1. 2H-silver: r²SCAN density 10.36 g/cm³, mean distance to the nearest neighbour 2.886 Å, shortest distance from Ag to its first shell of neighbours 2.886 Å, longest distance from Ag to its first shell of neighbours 2.920 Å; vs experiment: Ag (cubic close-packed, Fm-3m): density 10.5 g/cm³
2. LaAlB2O6 in R-3: GGA-PBEsol elastic constant C13 108.1 GPa, elastic constant C33 174.4 GPa, elastic constant C44 45.21 GPa, Poisson's ratio (Hill average) 0.338, longitudinal speed of sound in a polycrystal 7.268 km/s, transverse speed of sound in a polycrystal 3.598 km/s